According to PET-MAD-S 1.6 (machine-learned potential), Si substituting for Ga in AlGaN2 (Pmn2_1) (1 in 8) has a substitution energy of -1.58 eV.
At the DFT (PBEsol) level, Zr substituting for Ti (site 1 of 2) in TaTi3Si8 (Cm) (1 in 6) shows a substitution energy of -0.14 eV.
According to revPBE, Bi substituting for Os in rutile-type OsO2 (1 in 8) (remark: doubtful: it includes the strain energy of another functional's geometry) has a substitution energy of 0.71 eV.
At the PET-MAD-S 1.6 (machine-learned potential) level, As substituting for Se in TaSe2 (P6_3/mmc) (1 in 16) (remark: doubtful: it includes the strain energy of another functional's geometry) shows a substitution energy of 1.49 eV.
At the r2SCAN meta-GGA level, Ni substituting for Zn in hcp Zn (P63/mmc) (1 in 36) (remark: doubtful) shows a substitution energy of -0.48 eV.
According to DFT-LDA, Sb substituting for Te (site 1 of 3) in MoVSeTe3 (P3m1) (1 in 12) (remark: doubtful: it includes the strain energy of another functional's geometry) has a substitution energy of 1.09 eV.
At the DFT-LDA level, Br substituting for Se (next to 2 Hf and 1 Ta) in HfTaSe2Te2 (Pm) (1 in 8) (remark: doubtful: it includes the strain energy of another functional's geometry) shows a substitution energy of -0.32 eV.
At the PET-OMat-S (machine-learned potential) level, Te substituting for Sb (4-fold site) in β-SbO2 (C2/c) (1 in 12) shows a substitution energy of 1.68 eV.